Simulation summary

Ta4NiGa (310) (space group #124), no spin / DFT (r2SCAN) / vacuum work function: 4.2 eV